Calculated properties

CaNi₃ZnAl (P2/m) was studied in DFT (LDA), where its mean atomic volume equals 13.9 Å³/atom.